Calculated properties

Li2ZnO2 (Pm)
functional: DFT-r2SCAN
formation energy: -1.8 eV per atom

Mo3Mg2BaO12 (No. 176)
functional: G0W0 with the Bethe-Salpeter equation (from r2SCAN)
theoretical optical gap by G0W0 and the Bethe-Salpeter equation: 4.56 eV
energy of the lowest direct exciton by G0W0 and the Bethe-Salpeter equation: 4.58 eV
theoretical binding energy of the exciton that the optical gap counts: 2.56 eV

NbTiFeO6 (No. 33)
functional: r2SCAN+U
density: 4.53 g/cm³

Fe7LaBa (No. 166)
functional: DFT-PBE
anisotropy field in PBE: -1.2 T
magnetic hardness κ in PBE: 0.00
bound on the energy product in PBE: 0 kJ/m³
magnetisation μ0M in PBE: 1.22 T